With rigid-ion Morse (force field), we obtain for SnGeSi₄O₁₂ (C2) a shear sound speed (polycrystalline) of 2.704 km s⁻¹ and a Θ_D (elastic) of 365.9 K.